| Formula | Space group | Case | Functional | Remark | Change in unrelaxed cleavage energy per Pd atom with respect to the pristine crystal [eV] | σ_max of the rigid traction–separation curve [GPa] | Relative change in maximum cleavage stress compared with the pristine crystal [%] |
|---|---|---|---|---|---|---|---|
| Mo | Im-3m, #229 | brittle cleavage along a (100) sheet of Pd solutes occupying Mo lattice sites, Pd areal density 2.52 nm⁻², i.e. 1 per 4 in-plane primitive cells, uncharged cell, interlayer spacing 1.58 Å at the cut | r2SCAN meta-GGA | not checked against measurements; r2SCAN probably overstates the clean faces' magnetism | -2.51 | 37.3 | -13.0 |